Calculated properties

| compound | space group | method | E_form [eV/atom] |
|---|---|---|---|
| EuN₈OSi₆ | Imm2 | r2SCAN | -1.5 |